Calculated properties

the sublimation 1/2 Ga2(C8H15N2)2(Et)4(s) → GaC12H25N2(g) (C8H15N2 has SMILES CCC(C)N=C1CCC[N-]1) (molecular crystal, space group P21/c, 2 formula units per primitive cell, hypothetical packing copied from the Al analogue) was studied in rev-vdW-DF2 (remark: this method missed its lab check on differences between like compounds), where its Δ_subE_ZPE equals -6.3 kJ mol⁻¹.
W(C6H6)(CO)3 in solid form (molecular crystal, space group P21/m, 2 formula units per primitive cell) was studied in rev-vdW-DF2 (remark: this method missed its lab check on differences between like compounds), where its Δ_subE_ZPE equals -4.4 kJ mol⁻¹.